First-principles data

When Cl on O's site in monoclinic ZrO2 (P21/c) (on the O site with 3 Zr neighbours at a mean 2.09 Å, net spin 1 μB at charge +2 and 0 μB at charge +1) is calculated with HISS (remark: one charge is never the lowest (negative U); the host also self-traps holes; from an extrapolated curve; such barriers missed their lab check, and real ones can be far lower), the classical capture barrier from the configuration-coordinate curves (hole capture at charge +1) is 0.05 eV and the Marcus capture barrier (hole capture at charge +1) is 0.05 eV. We ran DFT-HSE06 on carbon substituting for oxygen (CO) in A-type La2O3 (net spin moment: 2 μB for charge +2, 1 μB for charge +1) (remark: one charge is never the lowest (negative U); from an extrapolated curve; such barriers missed their lab check, and real ones can be far lower) and found that its classical capture barrier from the configuration-coordinate curves (electron capture at charge +2) is 0.39 eV. We ran DFT-HSE06 on a vacancy on the oxygen sublattice (VO) in ZrSiO4 (I4_1/amd, No. 141) (N↑ − N↓ equivalent to 1 μB at q = -1 and 0 μB at q = -2, higher-lying local minimum at q = -1) (remark: the spin is unsure; a lower electronic state was found; such barriers missed their lab check, and real ones can be far lower) and found that its classical capture barrier from the configuration-coordinate curves (electron capture at charge -1) is 0.05 eV and its Marcus capture barrier (electron capture at charge -1) is 0.04 eV. We ran DFT-HSE06 on sulfur substituting for carbon next to a vacancy on the silicon sublattice (SC–VSi) in 4H-SiC (P6_3mc, No. 186) (hk configuration, C(h) and Si(k) sites, total magnetic moment 1 μ_B for q = -1 and 0 μ_B for q = -2) (remark: the carrier changes its orbital on the way; such barriers missed their lab check, and real ones can be far lower) and found that its classical capture barrier from the configuration-coordinate curves (electron capture at charge -1) is 0.15 eV, its Marcus capture barrier (electron capture at charge -1) is 0.18 eV and its Marcus capture barrier (hole capture at charge -2) is 2.17 eV. We ran HISS on Fe on Ti's site in rutile TiO2 (P42/mnm) (net spin 5 μB at charge -1 and 4 μB at charge -2) (remark: depends on the cell's size; the host also self-traps holes; such barriers missed their lab check, and real ones can be far lower) and found that its classical capture barrier from the configuration-coordinate curves (hole capture at charge -2) is 0.99 eV and its Marcus capture barrier (hole capture at charge -2) is 1.01 eV. When a hydrogen interstitial defect next to an oxygen interstitial defect (H_i–O_i) in zinc-blende SiGe (ordered alloy, total magnetic moment 1 μB for q = 0 and 0 μB for q = -1) is calculated with HISS (remark: one charge is never the lowest (negative U); the carrier changes its orbital on the way; such barriers missed their lab check, and real ones can be far lower), the classical capture barrier from the configuration-coordinate curves (electron capture at charge 0) is 0.01 eV, the Marcus capture barrier (electron capture at charge 0) is 0.01 eV and the Marcus capture barrier (hole capture at charge -1) is 0.03 eV. When silicon substituting for yttrium (SiY) in C-type Y2O3 (on Y bonded to 6 O at 2.28 Å on average, magnetization 0 μB per cell at charge -1 and 1 μB per cell at charge -2, not the lowest-energy form at charge -2) is calculated with DFT-HSE06 (remark: it has rearranged away from the named sites; from an extrapolated curve; such barriers missed their lab check, and real ones can be far lower), the classical capture barrier from the configuration-coordinate curves (electron capture at charge -1) is 0.28 eV and the Marcus capture barrier (electron capture at charge -1) is 0.28 eV. We ran DFT-r2SCAN on interstitial H in rhombohedral LaAlO3 (R-3c) (net spin 1 μB at charge 0 and 0 μB at charge -1) (remark: one charge is never the lowest (negative U); one vibration describes it poorly; such barriers missed their lab check, and real ones can be far lower) and found that its classical capture barrier from the configuration-coordinate curves (electron capture at charge 0) is 0.00 eV and its Marcus capture barrier (electron capture at charge 0) is 0.01 eV. We ran DFT-r2SCAN on manganese substituting for gallium next to a hydrogen interstitial defect (Mn_Ga–H_i) in wurtzite GaN (net spin moment: 3 μB for charge +2, 4 μB for charge +1) (remark: the pair isn't bound at some charges; the carrier changes its orbital on the way; from an extrapolated curve; such barriers missed their lab check, and real ones can be far lower) and found that its classical capture barrier from the configuration-coordinate curves (electron capture at charge +2) is 0.95 eV, its Marcus capture barrier (electron capture at charge +2) is 1.10 eV and its Marcus capture barrier (hole capture at charge +1) is 0.08 eV. We ran HISS on arsenic substituting for oxygen (AsO) in bixbyite In2O3 (Ia-3, No. 206) (N↑ − N↓ equivalent to 0 μB at q = +5 and 1 μB at q = +4, higher-lying local minimum at q = +5) (remark: it has rearranged away from the named sites; one charge is never the lowest (negative U); an unsure charge correction; one vibration describes it poorly; the host also self-traps holes; such barriers missed their lab check, and real ones can be far lower) and found that its classical capture barrier from the configuration-coordinate curves (hole capture at charge +4) is 0.06 eV. We ran DFT-HSE06 on Mo on Ga's site in beta-Ga2O3 (C2/m) (on the Ga site with 6 O neighbours at a mean 2.00 Å, net spin 0 μB at charge +3 and 1 μB at charge +2, in a metastable form at charge +3) (remark: the host also self-traps holes; such barriers missed their lab check, and real ones can be far lower) and found that its classical capture barrier from the configuration-coordinate curves (hole capture at charge +2) is 0.00 eV and its Marcus capture barrier (hole capture at charge +2) is 0.00 eV. When a substitutional germanium atom next to a substitutional selenium atom (GeSi–SeSi) in diamond cubic Si (Fd-3m, No. 227) (net spin moment: 0 μB for charge +2, 1 μB for charge +1) is calculated with DD-r²SCAN (remark: such barriers missed their lab check, and real ones can be far lower), the classical capture barrier from the configuration-coordinate curves (hole capture at charge +1) is 1.89 eV and the Marcus capture barrier (hole capture at charge +1) is 1.79 eV. We ran HISS on titanium substituting for hafnium next to a nitrogen interstitial defect (Ti_Hf–N_i) in monoclinic HfO2 (P2_1/c, No. 14) (N↑ − N↓ equivalent to 0 μB at q = +3 and 1 μB at q = +2, higher-lying local minimum at q = +2) (remark: it has rearranged away from the named sites; such barriers missed their lab check, and real ones can be far lower) and found that its classical capture barrier from the configuration-coordinate curves (electron capture at charge +3) is 0.86 eV and its Marcus capture barrier (electron capture at charge +3) is 0.87 eV. We ran DFT-r2SCAN on indium substituting for zinc next to a vacancy on the oxygen sublattice (InZn–VO) in zincite (ZnO) (N↑ − N↓ equivalent to 0 μB at q = +3 and 1 μB at q = +2, higher-lying local minimum at q = +2) (remark: one charge is never the lowest (negative U); the pair isn't bound at some charges; one vibration describes it poorly; one charge would lose its carrier to a band; such barriers missed their lab check, and real ones can be far lower) and found that its classical capture barrier from the configuration-coordinate curves (hole capture at charge +2) is 0.45 eV. We ran DD-r²SCAN on silver substituting for gallium (AgGa) in zinc-blende GaP (F-43m, No. 216) (net spin moment: 3 μB for charge +1, 2 μB for charge 0) (remark: the spin is unsure; such barriers missed their lab check, and real ones can be far lower) and found that its classical capture barrier from the configuration-coordinate curves (hole capture at charge 0) is 0.01 eV and its Marcus capture barrier (hole capture at charge 0) is 0.01 eV. We ran DFT-HSE06 on C on O's site in HfZrO4 (Pc) (on the O site with 2 Hf + 2 Zr neighbours at a mean 2.19 Å, and after taking an electron on the O site with 2 Hf + 2 Zr neighbours at a mean 2.19 Å, net spin 0 μB at charge +4 and 1 μB at charge +3, in a metastable form at charge +3) (remark: it has rearranged away from the named sites; from an extrapolated curve; such barriers missed their lab check, and real ones can be far lower) and found that its classical capture barrier from the configuration-coordinate curves (electron capture at charge +4) is 0.01 eV and its Marcus capture barrier (electron capture at charge +4) is 0.00 eV. We ran DD-r²SCAN on Mg on Al's site in θ-Al2O3 (C2/m) (on the Al site with 6 O neighbours at a mean 1.93 Å, net spin 1 μB at charge 0 and 0 μB at charge -1) (remark: from an extrapolated curve; such barriers missed their lab check, and real ones can be far lower) and found that its classical capture barrier from the configuration-coordinate curves (hole capture at charge -1) is 0.02 eV and its Marcus capture barrier (hole capture at charge -1) is 0.01 eV. We ran DFT-r2SCAN on germanium substituting for silicon next to a hydrogen interstitial defect (Ge_Si–H_i) in beta-Si3N4 (P6_3/m, No. 176) (net spin moment: 1 μB for charge 0, 0 μB for charge -1) (remark: it has rearranged away from the named sites; one charge is never the lowest (negative U); such barriers missed their lab check, and real ones can be far lower) and found that its classical capture barrier from the configuration-coordinate curves (electron capture at charge 0) is 1.00 eV, its Marcus capture barrier (electron capture at charge 0) is 1.23 eV, its classical capture barrier from the configuration-coordinate curves (hole capture at charge -1) is 0.22 eV and its Marcus capture barrier (hole capture at charge -1) is 0.12 eV. We ran DFT-HSE06 on aluminum substituting for gallium next to an oxygen interstitial (Al_Ga–O_i) in InGaZnO4 (P2/m, No. 10) (no cation disorder, net spin moment 1 μB in charge state -1 and 0 μB in charge state -2, charge state -2 being a metastable configuration) (remark: one charge is never the lowest (negative U); the pair isn't bound at some charges; one vibration describes it poorly; from an extrapolated curve; such barriers missed their lab check, and real ones can be far lower) and found that its classical capture barrier from the configuration-coordinate curves (hole capture at charge -2) is 0.67 eV. We ran DFT-r2SCAN on nickel substituting for hafnium (NiHf) in zircon-type HfSiO4 (net spin moment: 3 μB for charge +1, 2 μB for charge 0) (remark: the spin is unsure; from an extrapolated curve; such barriers missed their lab check, and real ones can be far lower) and found that its classical capture barrier from the configuration-coordinate curves (hole capture at charge 0) is 0.00 eV and its Marcus capture barrier (hole capture at charge 0) is 0.01 eV. We ran DD-r²SCAN on carbon substituting for silicon next to a vacancy on the oxygen sublattice (CSi–VO) in low quartz (SiO2) (N↑ − N↓ equivalent to 0 μB at q = -2 and 1 μB at q = -3, higher-lying local minimum at q = -2) (remark: it has rearranged away from the named sites; an unsure charge correction; one vibration describes it poorly; such barriers missed their lab check, and real ones can be far lower) and found that its classical capture barrier from the configuration-coordinate curves (electron capture at charge -2) is 1.10 eV. When silver substituting for tin (AgSn) in rutile SnO2 (P4_2/mnm, No. 136) (net spin moment: 1 μB for charge 0, 2 μB for charge -1) is calculated with DFT-HSE06 (remark: from an extrapolated curve; such barriers missed their lab check, and real ones can be far lower), the classical capture barrier from the configuration-coordinate curves (hole capture at charge -1) is 0.17 eV. We ran DFT-HSE06 on a vacancy of Ga next to interstitial H in zinc-blende GaAs (F-43m) (net spin 1 μB at charge -1 and 0 μB at charge -2) (remark: from an extrapolated curve; such barriers missed their lab check, and real ones can be far lower) and found that its classical capture barrier from the configuration-coordinate curves (hole capture at charge -2) is 0.34 eV. We ran DD-r²SCAN on rhenium substituting for titanium (ReTi) in tetragonal SrTiO3 (net spin moment: 1 μB for charge +2, 2 μB for charge +1) (remark: the carrier changes its orbital on the way; depends on the cell's size; may include a distortion of the host itself; from an extrapolated curve; such barriers missed their lab check, and real ones can be far lower) and found that its classical capture barrier from the configuration-coordinate curves (electron capture at charge +2) is 0.04 eV and its classical capture barrier from the configuration-coordinate curves (hole capture at charge +1) is 0.62 eV.